Computed values

With DFT-PBE, we obtain for TiSiC2 (P3m1) (remark: doubtful) a mean electron mass of 0.31 m_e.
With rigid-ion Morse (force field), we obtain for rutile tin dioxide (P4_2/mnm, #136) (-0.5% uniaxial strain along [001]) a lowest optical phonon at the zone centre (negative if imaginary) of 171.0 cm⁻¹.
Calculations on hexagonal lanthanum oxysulfide (+2.4% biaxial strain in the (0001) plane) with DFT (LDA) yield a hole mass (harmonic mean over directions) of 1.836 m_e.
Calculations on Li2CN2 (I4/mmm) (+5.4% shear strain between [100] and [001]) with DFT (LDA) yield an energy relative to the unstrained cell of 0.499 meV/atom and a shear stress of 0.281 GPa.
Calculations on TiSi3Ru4 (Im-3m) with DFT-PBEsol yield an energy of formation of -0.81 eV/atom.
Calculations on α-MgH2 (P42/mnm) (+6.75% shear strain between [001] and [100]) with WC yield an energy relative to the unstrained cell of 5.205 meV/atom and a shear stress of 2.451 GPa.
Calculations on zinc-blende GaP (F-43m) with DFT-PBEsol yield a bulk modulus of 85 GPa. In the lab, it shows a bulk modulus of 88.7 GPa (zincblende).
With DFT-PBEsol, we obtain for Rb3AgBr4 (Pm-3m) a bulk modulus of 18 GPa.
Calculations on NbW3 (P4/mmm) with PET-MAD-S 1.6 (machine-learned potential) yield a shear modulus (Hill average) of 102.8 GPa, a Young's modulus (Hill average) of 263.3 GPa, an elastic constant C11 of 335.3 GPa, an elastic constant C12 of 134.0 GPa, an elastic constant C13 of 131.5 GPa and an elastic constant C33 of 342.8 GPa.
Calculations on alpha-molybdenum diboride (P6/mmm, #191) (on the lattice of NbB2) with DFT-r2SCAN yield an elastic constant C13 of 189.3 GPa, an elastic constant C33 of 309.4 GPa, an elastic constant C44 of 119.1 GPa, a Drude plasma energy (mean over directions) of 8.002 eV, a Drude plasma energy (in the basal plane) of 7.593 eV and a Drude plasma energy (along c) of 8.762 eV.
Calculations on antifluorite sodium sulfide (Fm-3m, #225) (at 3 GPa) with DFT-PBE yield a computed smallest direct gap of 2.732 eV.
Calculations on D022 niobium trialuminide with PET-OMAD-S (machine-learned potential) yield a volume of 15.7 Å³/atom.
With DFT-PBEsol, we obtain for orthorhombic Al3PSb2 (Imm2, #44) a bulk modulus of 62 GPa.
Calculations on cubic Nb4Fe3RuSb4 (P-43m, #215) with DFT-PBEsol (remark: doubtful) yield a static permittivity of 41.7.
With PBE0@PBE, we obtain for rorisite (CaFCl) (P4/nmm) a computed band gap of 8.13 eV.
With DFT-PBE, we obtain for hcp hafnium (P6_3/mmc, #194) (+6.75% shear strain between [1-100] and [11-20]) (remark: without LO-TO splitting) a top optical phonon of 93 cm-1.
Calculations on tetragonal ZnAlInSe4 (I-4, #82) with DFT-PBEsol yield a static permittivity of 10.5.
Calculations on tetragonal TiW2 (I4/mmm, #139) with DFT-PBE yield a volume of 16.1 Å³/atom.
Calculations on hexagonal TiMoZrC (P6_3mc, #186) with MACE-MPA-0 (machine-learned potential) yield an energy of formation of -0.29 eV/atom.
With DFT-PBEsol, we obtain for tetragonal Mg2ZnO3 (I4/mmm, #139) (+2.25% biaxial strain in the (001) plane) an elastic constant C13 of 109.6 GPa, an elastic constant C33 of 311.6 GPa, an elastic constant C44 of 121.1 GPa, an energy relative to the unstrained cell of 7.525 meV/atom, a mean in-plane stress, positive in tension of 5.844 GPa and a Poisson's ratio (Hill average) of 0.234.
With DFT-r2SCAN, we obtain for cubic NaI (sodium iodide) (Fm-3m, #225) a computed smallest direct gap of 4.527 eV. In the lab, it shows a band gap of 5.9 eV (rock salt, mostly low-temperature values).
Calculations on hexagonal close-packed zinc (at 5 GPa) with DFT-PBEsol yield a change in volume of -4.843 %.
With DFT-PBEsol, we obtain for ScAlN2 (R3m) (+1.6% uniaxial strain along [1-100], other dimensions held) a computed band gap of 2.88 eV.
Calculations on orthorhombic dicalcium silicide with DFT-PBEsol yield a shear modulus (Hill average) of 22.92 GPa, a Young's modulus (Hill average) of 57.31 GPa, a Poisson's ratio (Hill average) of 0.250, a longitudinal speed of sound in a polycrystal of 5.523 km/s and a transverse speed of sound in a polycrystal of 3.188 km/s.